Simulation summary

r2SCAN, against HSE06's band edges run on Ga2ZnS4 (Pnma), P(S) defect finished: position of the defect's donor level below E_CBM = 2.18 eV, dopant acceptor ionization energy EA − EV = 2.02 eV, energy separation between the deepest defect level and the nearest band edge = 0.80 eV
derived from HSE06, and from the study of self-trapping (r2SCAN+rVV10, with the carrier's self-interaction removed), with any spin-orbit correction run on ScNa3Cl6 (P63/mcm) finished: theoretical band gap (including any spin-orbit correction) minus the self-trapped hole level depth = 2.14 eV